Q: What does DFT (PBEsol) give for YVAl₆(100) (I4mm, No. 107) (slab thickness = 8.0 Å)?
A: The work function φ is 4.21 eV.

Q: What does RPBE give for gamma''-iron mononitride(110) (slab thickness = 10.3 Å) (remark: doubtful)?
A: The work function φ is 4.62 eV.

Q: What does DFT (PBEsol) give for Li₂Ag(112̄0) (R3m, No. 160) (slab thickness = 4.4 Å)?
A: The work function φ is 2.88 eV.

Q: What does DFT (PBEsol) give for Sb at the Ge position in a sheet of germanium(II) selenide (GeSe) (1 in every 16 substituted)?
A: The work function φ is 3.55 eV.

Q: What does DFT (PBEsol) give for C54 titanium disilicide(001) (Fddd, No. 70) (slab thickness = 10.7 Å)?
A: The work function φ is 3.78 eV.
Experimentally, TiSi2 (Fddd) has a work function of 3.95 eV.

Q: What does rev-vdW-DF2 give for a (001) thin film of dicopper antimonide (Cu₂Sb) (approx. thickness 12 Å, As instead of the outermost Sb)?
A: The work function φ is 4.70 eV.

Q: What does PBE+rVV10L give for a sheet of TaSn2Se6?
A: The work function φ is 5.32 eV.

Task: estimate the r2SCAN+rVV10 result for a two-dimensional crystal of TaW₃S₈ (Cm, No. 8) (2 layers thick).
Answer: work function φ 5.88 eV

Task: estimate the DFT (PBE) result for PdNi(112̄0) (R3̄m, No. 166) (slab thickness = 5.3 Å).
Answer: work function φ 4.44 eV

Task: estimate the DFT (PBE) result for MnGaGe(100) (P4/nmm, No. 129) (slab thickness = 5.9 Å).
Answer: work function φ 4.53 eV

Q: What does DFT (PBEsol) give for a (001) thin film of yttrium monosulphide (YS) (approx. thickness 11 Å, La instead of the outermost Y)?
A: The work function φ is 2.11 eV.

Q: What does DFT (PBE) give for a (111) film of Ta (about 10 Å thick, with Fe for the outermost Ta) (remark: doubtful)?
A: The work function φ is 4.21 eV.